DFT results

| Compound | Space group | Method | Bulk modulus [GPa] |
|---|---|---|---|
| Ga2S5Zn2 | P1 | r2SCAN | 50 |
| ZnCrO4 | Cmcm | r2SCAN+rVV10 | 84 |